Compound & Symmetry & System & Method & Remark & Result \\
\hline
trigonal Ti$_3$Si$_5$C$_8$ & #156 & - & PBEsol & - & calculated widest gap in the density of states around E$_F$ 0.689 eV; calculated HOMO-LUMO energy gap ΔE$_{HL}$ 0.689 eV \\
(001)-oriented orthorhombic CaLaSi$_2$ surface & #63 & slab thickness = 13.1 Å & GAM & doubtful: it includes the strain energy of another functional's geometry & γ$_{surf}$ 0.92 J/m2 \\
tetragonal NbMo$_8$ & #139 & neutral C interstitial, Nb-rich limit, 27-atom supercell & r2SCAN & doubtful & ΔE$_f$ 1.02 eV \\
AgGa2Se4 & P-42m & Au substituting for Ag, 1 in 4 & r²SCAN+rVV10 & - & energy of substitution 0.37 eV \\
Na2TaVSe4 & P-6m2 & - & HISS & doubtful: the gap is so narrow that the bands may be crossed or inverted & calculated direct gap E$_g$,dir 0.086 eV \\
(110)-oriented tetragonal La$_2$AsSb surface & #123 & slab thickness = 9.4 Å & r²SCAN+D3(BJ)-ATM & - & electron affinity (EA) 3.83 eV \\
Lu4SiCCl4 & P2/m & - & SevenNet-l3i5+D3(BJ) (machine-learned potential) & - & formation energy -1.63 eV/atom \\
monoclinic HfTiWGe$_6$ & #3 & neutral antisite Ti on the W sublattice, 36-atom host supercell & HSE06 & - & D(E) averaged from about 0.4 eV below to about 0.4 eV above E$_F$ 0.250 states/eV per atom \\